DFT results

## TiVO4(100) surface (Pmma), 7.6 Å film
DFT (LDA) results
remark: doubtful: it includes the strain energy of another functional's geometry
surface energy: 0.90 J/m2

## MnCu3Al6(11-20) surface (P3m1), 8.2 Å film
HSE12s results
work function: 4.40 eV

## SrRh4Ga6 (P-6m2), neutral Ga_{i}, 33-atom cell, from the pure elements
MACE-MPA-0 (machine-learned potential) results
formation energy: 1.11 eV

## HfVS2Se2 (C2/m), two-dimensional (2D) nanosheet, 1 layer
rVV10 results
magnetic moment: 0.18 μB/atom

## Mn2Pd3Ag6 (C2/m)
DFT-HSE06 results
magnetic moment: 0.86 μB/atom

## Zr4AuGa(101) surface (P4/mcc), 8.4 Å film
BEEF-vdW results
density of states within about 0.2 eV of the Fermi level: 1.109 states/eV per atom

## Y2ScIn3Se6 (C2/m), Pb_{In} (site 2 of 2), 1 in 12
SevenNet-0 (machine-learned potential) results
substitution energy: 0.04 eV

## MoPt2-type WPt2(010) surface, 3.9 Å film
mTASK results
density of states within about 0.2 eV of the Fermi level: 1.018 states/eV per atom

## Ti3MoC3N(11-20) surface (R3m), 6.0 Å film
DFT-HSE06 results
calculated band gap: 0.00 eV

## NiCuAl3 (P3m1)
DFT-r2SCAN results
density of states within about 0.4 eV of the Fermi level: 0.191 states/eV per atom

## CdHg5Te6 (P1), neutral V_{Te} (site 1 of 6), 24-atom cell, from the pure elements
DFT-PBEsol results
formation energy: 1.36 eV

## InGa4NAs4(11-20) surface (R3m), 5.9 Å film
DFT-PBEsol results
electron affinity: 4.59 eV

## La3AgAl3Ge2(10-10) surface (P-62m), 6.3 Å film
DFT-PBEsol results
work function: 2.65 eV

## Y6N5F(010) surface (C2/m), 10.3 Å film
DFT-PBEsol results
surface energy: 2.69 J/m2

## MnFe5CoNi (Immm), neutral V_{Ni}, 32-atom cell
PBEsol+DMFT results
largest lasting moment of a d shell in the paramagnet: 2.885 μB
largest instantaneous moment of a d shell: 3.252 μB

## TbCo2B2 (I4/mmm)
DFT-r2SCAN results
remark: not the ground state
volume: 11.8 Å³/atom

## MgCdTe2 (Pmc21), Se_{Te} (site 1 of 2), 6.25% Se
DFT-HSE06 results
calculated widest gap near the Fermi level: 2.292 eV
calculated gap between filled and empty levels: 2.292 eV

## Sr2SnSb2 (P4/mbm)
DFT-HSE06 results
remark: doubtful
density of states within about 0.2 eV of the Fermi level: 0.499 states/eV per atom

## sphalerite ZnTe, Pd_{Zn}, 1 in 16
r²SCAN+rVV10 results
remark: doubtful: the moment doesn't fit the electron count, so bands are partly filled on this k-mesh
net spin moment of the cell: 0.889 μB
largest spin moment on one atom: 0.329 μB

## BaPt2Zn2 (I4/mmm)
DFT-PBEsol results
calculated band gap: 0.00 eV

## BaCuZnAl (R3m), neutral H_{i}, 32-atom cell, from the pure elements
r²SCAN+D3(BJ) results
formation energy: -0.80 eV

## BaPd2Ga(10-10) surface (R-3m), 7.6 Å film
SOGGA results
work function: 3.18 eV

## Ta5Pd (P4/mmm)
r²SCAN+rVV10 results
density of states within about 0.2 eV of the Fermi level: 0.913 states/eV per atom

## MnP-type IrSi(010) surface (Pnma), 4.9 Å film
DFT (LDA) results
calculated band gap: 0.00 eV